First-principles data

Formula & System & Theory & Remark & s-orbital spin population in the atom's PAW sphere [electrons] \\
\hline
amorphous 2:1:2 indium-gallium-zinc oxide & H atom (neighbours Ga at 1.68 Å (which has 4 O), Ga at 1.89 Å (4 O); nearest O at 2.56 and 2.60 Å) at an O vacancy holding one H (charge 0; as H on metal; the missing O was bonded to 2 In and 1 Ga; nearest metals Ga at 1.6 Å, In at 1.7 Å, Ga at 3.3 Å, In at 3.4 Å and Zn at 3.5 Å) & r2SCAN & a learned potential made the glass; it may ionize in a larger cell; this form is never the stable one in HSE06 & 0.024 \\